Crystal & Symmetry & Case & Theory & Remark & Surface energy [J/m2] \\
\hline
V$_{6}$FeNi & Pm$\bar{3}$ & (100) slab & r²SCAN & - & 3.0 \\
Hg2WO4 & C2/c & (13-1) surface & r²SCAN & - & 0.3 \\
Fe$_{7}$Ir & Im$\bar{3}$m & (310) slab & r²SCAN & - & 2.6 \\
Ca$_{2}$OsAl$_{3}$ & P6$_{3}$/mmc & (11$\bar{2}$0) slab & r²SCAN & - & 1.1 \\
Cu$_{2}$CoO$_{4}$ & Fd$\bar{3}$m & (311) slab & r2SCAN+U+rVV10 & - & 1.5 \\
Co$_{7}$Ir$_{3}$ & Amm2 & (115) slab & r²SCAN & - & 2.2 \\
Ho$_{2}$WO$_{6}$ & P2/c & (013) slab & r²SCAN & - & 1.0 \\
Zr$_{6}$NiAl$_{2}$ & P$\bar{6}$2m & (0001) slab, spin-restricted & r²SCAN & - & 1.9 \\
Fe13Co3 & P4/mmm & (210) surface & r²SCAN & - & 2.7 \\
LuAg$_{16}$B$_{15}$Se$_{32}$ & I$\bar{4}$ & (101) slab & r²SCAN & perhaps lowered by a distortion & 0.2 \\
YHf$_{3}$ & Pm$\bar{3}$m & (111) slab & r²SCAN & - & 1.3 \\
Bi3VO7 & P-1 & (01-1) surface & r²SCAN & - & 0.5 \\